First-principles data

Within DFT (PBE), Au substituting for Ag in Ag (space group Fm-3m) (1 in 27) (remark: doubtful) is found to have an electronic DOS in a window of about ±0.4 eV centered on the Fermi energy of 0.267 states/eV per atom. Zn substituting for Li in LiNiO2 (space group I41/amd) (1 in 8) was studied in r2SCAN meta-GGA, where its electronic DOS in a window of about ±0.4 eV centered on the Fermi energy equals 0.296 states/eV per atom. Within DFT (PBEsol), SrIrP (space group P213, #198) is found to have an electronic DOS in a window of about ±0.4 eV centered on the Fermi energy of 0.243 states/eV per atom. A neutral In-on-Pb antisite in Ta6InPb (space group Pm-3) (32-atom cell) was studied in AM05 (remark: doubtful), where its electronic DOS in a window of about ±0.4 eV centered on the Fermi energy equals 1.139 states/eV per atom.